Calculated properties

KTlSn2Br6 in R3 was studied in DFT-r2SCAN (remark: doubtful: it relaxed to a cell whose proportions differ from the given one's by over 8%), where its static dielectric constant κ equals 12.3.
Within DFT-r2SCAN, Sc2InAlGaN5 in Cm, no. 8 is found to have a static dielectric constant κ of 64.9.
Ca4Po3Te in Pm-3m, no. 221 (+2.4% biaxial strain in the (001) plane) was studied in DFT-r2SCAN, where its static dielectric constant κ equals 13.9.
SrIn2Se4 in I422, no. 97 (on the lattice of CaIn2Se4) was studied in r2SCAN+D3(BJ), where its static dielectric constant κ equals 11.5.